Calculated properties

When cubic Al1 Rh1 Ru1 Ti1 (110) (F-43m, No. 216) (4.3 Å thick film) is calculated with r2SCAN, the surface energy per unit area is 2.49 J/m².

We ran r²SCAN+rVV10 on monoclinic Cd2 Mg1 O3 (010) (Cc, No. 9) (15.6 Å thick film) and found that its surface energy per unit area is 1.32 J/m².